ZnO:V (P63mc, [V] = 2.6×10²¹ cm⁻³, 6.25% of Zn sites), periodic array of neutral dopants, at the undoped r2SCAN lattice, no spin-orbit coupling | HSE06 on r²SCAN geometries (remark: not checked against measurements) | band centre of the lowest spin-majority V d band within the conduction band, measured from the valence band maximum 4.89 eV | minimum energy of the lowest spin-majority V d level in the CB, measured from the valence band maximum 4.68 eV | top of the lowest V d level for majority spin inside the conduction band, VBM-referenced 5.06 eV | lowest majority-spin V d-level occupancy in the CB 0.0 % | localisation on the V atom of the lowest majority-spin V d band in the conduction band 66 %